Computed values

crystal, case, functional, remark, Ea [eV], reverse activation energy from an intermediate [eV], "overall reaction barrier, taken as the greatest climb from any state to a later one on the energy profile including desorption [eV]"
bare p(2×2)-reconstructed Si₀.₅Ge₀.₅(100) with buckled dimers, "etch step (*Ge)2(*SiF)GeF → the surface without it + GeF2(g) (GeF2 leaving, with its neighbour's F; once the site has reacted with 1 F2), simulation cell of 1.22 nm²", HSE06-D3(BJ)//r²SCAN+rVV10, r2SCAN+rVV10 missed its lab check on barriers; for the first to leave a perfect terrace; it's only for a move to another site; one random arrangement of the alloy; other bonds change too; the saddle covers only part of the step; the saddle may be that of another motion, 3.96, 0.61, 4.88